Simulation summary

C10H5ClO3 (No. 2) by r²SCAN+rVV10 → formation energy -0.23 eV atom⁻¹
Ba2O5Ti2 (No. 47) by r²SCAN+U → formation energy -3.15 eV atom⁻¹
Ge2HfPt4Sc (No. 38) by r²SCAN → formation energy -0.98 eV atom⁻¹
CsI6ScSn (No. 149) by r²SCAN+rVV10 → formation energy -1.18 eV atom⁻¹
NiPtF6 (P-31c) by r²SCAN+U → formation energy -1.85 eV atom⁻¹
Ce5P6Th (No. 12) by r²SCAN → formation energy -1.78 eV atom⁻¹
Pd6Pt6Sr (No. 71) by r²SCAN → formation energy -0.24 eV atom⁻¹
AlOs2V2 (No. 139) by r²SCAN → formation energy -0.57 eV atom⁻¹